DFT results

At the r²SCAN level, Pr5Sn4 (Pnma, no. 62) shows a formation energy per atom of -0.89 eV atom⁻¹.
According to r²SCAN, Sm2Co3Ga9 (Cmcm, no. 63) has a formation energy per atom of -0.45 eV atom⁻¹.